DFT results

RuAl (110) coating on fluorite-structured SrF2 (110) by r2SCAN+rVV10 with HSE06 band edges → n-SBH 3.40 eV
anticotunnite Cs2S (100) with a fcc Cu (100) overlayer by r2SCAN+rVV10 with HSE06 band edges (remark: this method failed a lab check: a barrier's change between two metals on one substrate) → n-SBH 2.77 eV, p-SBH 0.444 eV
hexagonal SrIn2P2 (0001) with a cubic VN (100) overlayer by r2SCAN+rVV10 with HSE06 band edges (remark: this method failed a lab check: a barrier's change between two metals on one substrate) → n-SBH 0.917 eV, p-SBH 0.0855 eV
monolayer SnS on Co(0001) by r2SCAN+rVV10 with HSE06 band edges (remark: the sheet didn't stay whole; this method failed a lab check: a barrier's change between two contacts, against spectra) → n-SBH 0.900 eV, p-SBH 1.24 eV